{"formula": "Cs2PdS2", "sg": "Cmc21", "case": "-3.6% biaxial strain in the (100) plane", "xc": "PET-OMat-S (machine-learned potential)", "V/N [Å^3/atom]": 29.1}